Relaxed structures from a DFT study of Zn on Al's site near the interface of amorphous Al2O3 on amorphous In3GaZn2O8

They can include metastable forms and reference structures, such as a clean host or a free molecule. Learned potentials proposed many of the starting structures, and made any amorphous part.

A periodic cell (Al103Ga20In60O316Zn41, charge -1), relaxed in HSE06:
540
Lattice="11 11 0 -11 11 0 0 0 26.1985" pbc="T T T"
O 0.327 10.049 0.203
O 0.238 21.015 0.239
O -3.457 9.447 0.26
O 7.521 9.463 0.263
In -2.739 14.504 0.344
In -2.742 3.52 0.401
In 2.584 3.719 0.641
O 5.532 7.175 0.614
O -5.455 7.157 0.656
In 2.568 14.751 0.675
Zn -4.077 11.214 0.8
Zn 6.908 11.225 0.799
Zn -7.374 11.301 0.797
Zn 3.588 11.335 0.767
O -1.753 5.17 1.028
Ga -5.258 16.285 1.032
Ga -5.263 5.275 1.071
In 3.466 7.45 1.093
O 1.312 7.7 1.138
In -1.609 9.08 1.082
O -5.014 14.181 1.116
O -1.778 16.142 1.059
In 3.467 18.455 1.113
In -1.624 20.102 1.075
O 5.974 14.199 1.162
O 1.32 18.706 1.154
O 3.868 5.205 1.407
In 0.117 5.986 1.419
O 3.863 16.21 1.432
In 0.052 17.048 1.373
Zn 0.073 2.39 1.599
Zn 0.044 13.39 1.6
O -1.802 2.255 1.714
O 3.269 9.664 1.742
O -1.829 13.237 1.691
O -7.718 9.631 1.789
Zn -9.663 9.74 1.923
Zn 1.333 9.705 1.949
O -7.682 13.032 1.943
O 3.3 13.018 1.924
O 1.052 3.965 2.269
O 1.059 14.914 2.285
O -1.53 7.481 2.407
O -5.137 11.127 2.431
O 5.851 11.121 2.44
O -1.562 18.492 2.404
O -2.137 10.48 2.588
O 8.848 10.496 2.605
O -10.131 11.785 2.586
O 0.863 11.77 2.572
Zn -2.521 5.72 2.729
Zn -2.55 16.711 2.737
O -4.457 5.646 2.773
In -5.627 13.132 2.764
In 5.348 13.119 2.787
O -4.494 16.653 2.761
O 3.918 7.259 3.147
O -7.079 7.231 3.178
Zn 4.142 5.159 3.408
Zn 4.113 16.163 3.435
Zn -2.118 2.695 3.544
Ga -0.67 11.07 3.509
Ga 10.331 11.075 3.506
Ga -8.639 12.522 3.483
Ga 2.338 12.529 3.474
Zn -2.123 13.696 3.519
O 0.58 6.487 3.614
In -6.751 9.408 3.617
O 0.257 9.424 3.64
In 4.264 9.439 3.572
O 0.554 17.481 3.595
O 0.252 20.428 3.634
O -1.551 4.481 4.028
O -3.833 12.95 3.954
O 7.16 12.959 3.954
O -1.571 15.475 4.03
Ga -0.788 7.72 4.112
In -3.744 10.69 4.15
Ga -0.801 18.725 4.102
O -4.864 8.92 4.209
O 6.131 8.927 4.21
In 7.262 10.691 4.157
O -6.258 14.494 4.188
O 4.724 14.499 4.2
In 0.658 4.419 4.309
Zn 2.328 7.084 4.294
O -7.493 11.314 4.314
O 3.516 11.334 4.292
In 0.638 15.418 4.299
Zn 2.295 18.08 4.285
O -0.961 1.464 4.625
In -4.571 6.888 4.582
In 6.424 6.897 4.584
O -0.965 12.466 4.613
O 2.681 5.251 4.829
O 2.649 16.251 4.843
O 1.778 2.566 4.89
O 1.769 13.559 4.893
O -2.456 7.126 4.998
O -2.465 18.127 4.999
O -8.075 8.665 5.245
O 2.945 8.684 5.231
Zn 1.19 9.474 5.389
Zn 1.176 20.478 5.385
O -2.183 10.162 5.596
O 8.813 10.16 5.612
In -4.686 13.876 5.616
In 6.314 13.876 5.624
O -4.138 4.985 5.691
O -4.145 15.988 5.687
O -0.163 8.089 5.896
O -0.168 19.083 5.888
O -4.649 11.485 5.996
Zn 4.327 11.498 6.042
O 6.348 11.489 5.995
In -2.033 4.971 6.057
Zn -6.669 11.5 6.052
In -2.042 15.971 6.056
In 3.124 3.866 6.214
In 3.115 14.857 6.209
O 0.116 4.849 6.285
O -5.825 6.934 6.275
O 5.169 6.932 6.274
O 0.102 15.843 6.281
Zn 1.164 1.58 6.526
In -1.852 12.04 6.481
In 9.156 12.035 6.491
Zn 1.16 12.578 6.529
O -6.476 13.383 6.618
O 4.52 13.38 6.619
O -2.883 2.937 6.756
In -2.123 8.394 6.826
O -2.888 13.939 6.757
In -2.125 19.391 6.829
O -9.839 10.644 6.874
O 1.172 10.644 6.875
Zn 0.376 6.566 7.064
In -7.117 8.236 7.124
In 3.89 8.249 7.119
Zn 0.372 17.561 7.057
Zn -5.143 5.46 7.316
Zn -5.144 16.461 7.316
O -0.398 2.02 7.5
O -0.404 13.01 7.503
O -1.652 6.407 7.64
O -6.679 10.269 7.602
O 4.321 10.278 7.601
O -1.657 17.406 7.641
O 2.128 2.815 7.752
O 2.123 13.815 7.755
O 1.784 7.754 7.866
O 1.776 18.747 7.871
O -3.817 8.732 7.971
O 7.177 8.734 7.971
In -4.556 10.746 8
In 6.444 10.751 7.999
O 4.169 4.702 8.084
O 4.168 15.702 8.083
Ga 0.932 9.459 8.227
Ga 0.929 20.456 8.226
O -2.639 11.547 8.4
O 8.362 11.549 8.405
In -6.994 13.526 8.704
In 4.004 13.529 8.703
O -0.816 9.14 8.797
O -0.818 20.138 8.798
O -4.179 4.813 8.925
O -5.044 12.704 8.933
O 5.956 12.708 8.932
In -3.221 13.764 8.852
In 7.779 13.767 8.852
O -4.18 15.811 8.925
In 0.37 2.995 9.11
In 0.367 13.995 9.108
Zn -2.366 5.584 9.249
O -6.628 8.008 9.218
O 4.373 8.016 9.217
Zn -2.367 16.584 9.251
O -1.564 3.829 9.711
O -1.565 14.83 9.713
Zn 2.263 7.507 9.815
O -9.168 9.633 9.835
O 1.833 9.636 9.837
In -7.034 10.081 9.85
In 3.967 10.086 9.85
Zn 2.254 18.505 9.82
In -4.448 8.134 9.862
In 6.551 8.136 9.863
In 4.804 5.207 10.046
O -7.71 12.039 9.972
O 3.291 12.043 9.973
In 4.799 16.212 10.044
O -4.925 10.158 10.171
O 6.076 10.162 10.174
In -1.725 11.085 10.184
In 9.271 11.085 10.191
O -0.11 1.295 10.339
Ga -0.865 8.056 10.344
O -0.11 12.297 10.341
Ga -0.867 19.057 10.346
O 1.796 3.767 10.391
O -2.509 7.191 10.406
O 1.79 14.77 10.394
O -2.512 18.192 10.407
O 0.51 6.916 10.633
O 0.504 17.915 10.642
Zn -9.456 11.433 10.662
Zn 1.545 11.436 10.663
O -6.404 14.258 10.714
O 4.593 14.263 10.714
Zn -5.049 12.641 10.928
Zn 5.948 12.649 10.929
O -3.03 12.674 10.887
O 7.967 12.675 10.889
O 3.192 6.319 11.049
O -5.015 6.514 11.134
O 5.987 6.513 11.134
O 3.187 17.319 11.054
O -1.175 9.515 11.522
O -1.176 20.517 11.525
Ga -8.035 13.821 11.573
Ga 2.963 13.825 11.572
In 1.398 5.337 11.845
In -1.797 2.975 11.877
In -1.794 13.973 11.881
In 1.392 16.336 11.851
O -7.288 9.536 12.016
O 3.715 9.534 12.014
Zn -3.161 6.416 12.155
Zn -3.158 17.419 12.156
In -6.539 7.484 12.292
In 4.466 7.483 12.29
O -8.901 12.351 12.305
O 2.102 12.353 12.305
O -0.168 4.002 12.422
O -0.168 14.999 12.438
O -3.068 4.549 12.605
O -3.059 15.553 12.612
O -4.796 8.545 12.733
O 6.207 8.546 12.732
O -5.651 12.221 12.694
O 5.346 12.223 12.694
O 2.891 4.146 12.846
Zn -5.496 10.333 12.809
Zn 5.508 10.335 12.802
O 2.886 15.145 12.851
O -0.978 1.42 13.307
Ga -1.097 8.976 13.307
O -0.973 12.416 13.307
Ga -1.093 19.978 13.311
O -2.326 7.596 13.507
O -2.322 18.597 13.51
Ga 0.841 1.457 13.601
Ga 0.846 12.46 13.602
O 0.607 8.399 13.744
In 2.453 9.448 13.658
In -8.545 9.457 13.666
O 0.611 19.403 13.744
O 0.859 5.693 13.991
O 3.397 7.529 14.007
O 0.861 16.692 14
O 3.395 18.532 14.012
Al -0.056 4.232 14.146
Ga -5.095 13.041 14.212
Ga 5.9 13.043 14.213
O 5.673 14.886 14.248
Al -0.05 15.229 14.162
Al -3.484 4.221 14.287
O -5.326 14.885 14.251
Al -3.486 15.221 14.291
Zn 3.84 4.474 14.389
Zn 3.843 15.48 14.385
O -3.289 13.422 14.455
O 7.705 13.421 14.461
In -3.891 8.518 14.605
In 7.113 8.522 14.603
O -9.644 10.978 14.572
O 1.354 10.97 14.561
O 0.936 2.905 14.731
O -4.654 10.467 14.691
O 6.355 10.473 14.687
O 0.938 13.897 14.743
O -1.584 9.945 14.827
O 9.419 9.949 14.83
Al 0.728 7.099 14.949
O -1.572 4.51 15.008
O -1.564 15.502 15.035
Al 0.734 18.104 14.95
In -1.852 12.093 15.21
In 9.139 12.092 15.212
O -3.733 5.703 15.361
O -3.729 16.709 15.358
O -7.951 9.387 15.725
O 3.051 9.383 15.723
O 4.045 5.781 15.917
Al -2.039 5.966 15.948
O -0.814 7.263 15.861
Al -7.374 7.64 15.861
Al 3.626 7.636 15.856
O 5.612 7.693 15.95
O -5.746 12.584 15.934
O 5.248 12.582 15.937
O 4.041 16.777 15.915
Al -2.036 16.979 15.948
O -0.808 18.271 15.861
O -5.391 7.685 15.952
O 1.907 6.879 16.208
O 1.909 17.884 16.213
O 3.012 3.543 16.272
Al -1.247 8.972 16.308
Al -9.178 10.543 16.283
Al 1.819 10.536 16.265
Al -4.85 11.075 16.311
Al 6.15 11.077 16.305
O 3.009 14.536 16.288
Al -1.239 19.98 16.315
Al -5.241 5.863 16.402
Al 5.764 5.871 16.4
Al 1.212 2.659 16.49
Al 1.22 13.655 16.508
O -2.938 8.493 16.625
O 8.069 8.494 16.621
O -0.624 2.088 16.668
Al 2.371 5.202 16.707
O -0.618 13.081 16.683
Al 2.367 16.201 16.701
O -3.163 11.422 16.782
O 7.829 11.422 16.798
O 0.282 9.731 16.931
O -8.963 12.168 16.894
O 2.049 12.153 16.881
O 0.28 20.744 16.943
O 0.648 4.322 17.044
Al -6.456 13.889 16.951
Al 4.538 13.879 16.962
O 0.641 15.33 17.03
O -5.26 15.201 17.222
O 5.731 15.191 17.227
Al -1.23 3.58 17.42
O -5.517 9.857 17.397
O 5.487 9.861 17.396
Al -1.22 14.603 17.392
O -2.118 5.163 17.524
Al -4.48 8.287 17.495
Al 6.529 8.293 17.493
O -2.111 16.183 17.528
O -2.956 13.913 17.828
O 8.035 13.9 17.848
O -7.165 7.773 17.866
O 3.835 7.768 17.865
O -4.388 6.421 17.966
O -4.383 17.433 17.962
Al -3.742 4.474 18.117
Al -3.733 15.484 18.113
O -8.42 10.284 18.209
O 2.582 10.277 18.215
Al 4.076 9.42 18.345
Al -3.081 12.255 18.334
Al -6.927 9.425 18.357
Al 7.913 12.244 18.358
O -6.801 13.072 18.443
O 2.528 16.323 18.45
O 2.531 5.327 18.457
O 4.198 13.051 18.459
Al 0.827 9.641 18.67
Al -8.464 12.163 18.727
Al 2.535 12.153 18.713
Al 0.823 20.66 18.69
O 1.425 2.601 18.844
O 1.42 13.595 18.798
Al 2.685 17.985 18.947
Al 2.694 6.984 18.958
Al 1.082 4.4 19.089
O -4.537 11.639 19.124
Al 1.091 15.395 19.091
O -0.805 3.512 19.199
O 1.314 8.024 19.162
O -4.217 8.564 19.248
O 6.804 8.576 19.245
O 6.457 11.639 19.166
O -0.801 14.522 19.182
O 1.313 19.034 19.158
O -0.858 9.118 19.262
O -0.862 20.125 19.27
O 0.002 5.787 19.415
O -1.678 11.913 19.362
O 9.329 11.91 19.368
O 0.027 16.783 19.448
Al -0.119 12.877 19.538
Al -0.108 1.868 19.578
O -10.213 11.231 19.598
O 0.773 11.228 19.559
Al -3.815 6.836 19.699
Al -3.796 17.846 19.689
O -3.522 4.783 19.869
Al -0.357 7.465 19.903
Al -5.921 12.589 19.943
O -3.51 15.797 19.862
Al -0.347 18.474 19.908
Al -1.59 5.075 19.952
O -2.102 6.847 20.032
Al 5.064 12.584 19.975
Al -1.58 16.076 19.957
O -2.085 17.847 20.029
O 4.51 9.403 20.136
O -6.493 9.408 20.151
Al -4.642 10.038 20.285
Al 6.358 10.034 20.293
Al -1.527 10.381 20.252
Al 9.473 10.383 20.27
O -7.617 11.91 20.371
O 3.332 11.92 20.4
O 3.412 17.802 20.534
O 3.414 6.821 20.555
O 1.777 4.393 20.903
O -5.094 6.429 20.883
O 5.921 6.452 20.868
O -5.108 13.915 20.932
O 1.822 15.337 20.899
O -3.036 10.21 21.047
O 5.891 13.88 20.977
O 7.951 10.256 21.06
O 0.414 1.927 21.312
Al -6.211 7.808 21.295
Al 4.809 7.816 21.297
O 0.432 12.927 21.272
Al -4.892 15.705 21.326
Al 6.107 15.679 21.339
O -5.378 11.449 21.354
O 5.544 11.416 21.383
O 2.062 9.851 21.547
Al -7.23 10.548 21.49
Al 3.774 10.526 21.478
Al 0.935 11.214 21.47
O -1.194 4.67 21.624
O 0.14 7.447 21.613
O -8.936 9.865 21.593
Al -10.085 11.218 21.579
O -1.188 15.647 21.628
Al 2.913 16.537 21.647
O 0.137 18.457 21.613
Al 2.924 5.534 21.652
O -0.607 10.422 21.733
O 10.373 10.404 21.751
O -4.867 8.828 21.961
O 6.143 8.849 21.96
Al 1.349 3.146 22.083
Al 1.346 14.129 22.091
O 4.365 4.645 22.21
O 4.33 15.613 22.222
Al 6.482 12.723 22.318
Al -4.53 12.784 22.258
Al 1.684 8.174 22.386
Al 1.665 19.179 22.416
Al 0.09 5.773 22.516
Al 0.073 16.786 22.516
O -7.419 8.211 22.596
O 3.603 8.298 22.586
Al -3.461 9.573 22.631
Al 7.536 9.625 22.653
O -2.86 13.292 22.704
O 8.139 13.328 22.712
O -3.845 4.881 22.843
O 1.866 6.335 22.816
O -3.84 15.876 22.829
O 1.838 17.308 22.805
O -8.24 13.526 22.896
Al -2.192 4.139 22.993
O 2.732 13.447 23.019
Al -2.196 15.119 22.997
O -6.916 10.841 23.228
O 0.585 4.081 23.327
O 3.952 10.947 23.287
O 0.601 15.064 23.335
O -2.05 8.875 23.44
Al -0.586 9.974 23.416
O 0.993 11.437 23.424
O 8.937 8.942 23.49
O -10.143 11.383 23.496
Al -6.885 14.419 23.491
Al 4.108 14.435 23.531
Al -0.575 21.052 23.471
O -3.936 11.047 23.607
O 6.984 11.121 23.558
O -1.23 5.897 23.746
O -5.424 13.421 23.673
O 5.55 13.42 23.697
O -1.235 16.933 23.725
O 0.72 8.814 23.855
Al 2.621 11.885 23.88
O 0.675 19.776 23.881
Zn -8.291 11.895 23.969
O -6.041 6.418 24.148
O 4.985 6.467 24.096
Al -6.902 7.894 24.229
Al 4.105 7.921 24.215
Al -2.586 12.351 24.212
Al -4.473 16.78 24.237
Al -4.49 5.757 24.26
Al -5.594 10.759 24.335
Al 5.377 10.821 24.34
Al 8.511 12.531 24.279
Al -1.801 7.376 24.415
Al -1.784 18.412 24.407
O -1.204 11.283 24.546
O -1.678 3.377 24.618
O 9.734 11.321 24.642
O -1.681 14.43 24.616
O -5.646 9.066 24.841
O 5.34 9.12 24.816
O -3.481 18.139 24.835
O -3.485 7.106 24.859
Al 0.068 3.823 24.964
Al 0.051 14.817 24.965
O 2.779 8.047 25.349
Al 0.496 11.579 25.336
O -7.011 14.373 25.287
O 3.975 14.393 25.316
Al 0.511 0.579 25.354
O 2.774 19.026 25.363
O 2.317 11.598 25.548
O -4.427 4.607 25.602
Al 0.979 8.399 25.619
O -3.566 12.768 25.636
Al -5.348 13.553 25.574
Al 5.66 13.601 25.602
O -4.414 15.646 25.59
Al 0.97 19.395 25.635
O -8.754 11.467 25.736
O 7.418 12.81 25.662
O 0.449 2.316 25.847
O -0.778 7.775 25.782
Al -4.493 8.19 25.846
Al 6.5 8.216 25.814
O -5.827 11.736 25.813
O 5.159 11.77 25.828
O 0.411 13.29 25.841
O -0.781 18.713 25.822
O 1.017 4.919 25.974
O 0.987 15.905 25.993
